Simulation summary

With r²SCAN, we obtain for Cu diffusion along the Σ7 (0001) twist grain boundary in hcp Ru (remark: this method missed its lab check) a relative energy of substitutional Cu, referenced to the most stable Cu state there of 0.00 eV and a relative energy of the substitutional Cu–vacancy pair on Ru sites, referenced to the most stable Cu state there of 1.79 eV. With RPBE, we obtain for Cu diffusion along the Σ5 (001) twist grain boundary in fcc Rh (remark: the same calculation in r2SCAN missed its lab check) a relative energy of substitutional Cu, referenced to the most stable Cu state there of 0.00 eV and a relative energy of the substitutional Cu–vacancy pair on Rh sites, referenced to the most stable Cu state there of 1.16 eV.